v2-sregTM gives Ir$_3$Se$_2$Te$_4$ (space group C2/m, No. 12) (uniaxial [100] strain of +0.75%) a density of states within about 0.2 eV of the Fermi level of 0.184 states/eV per atom.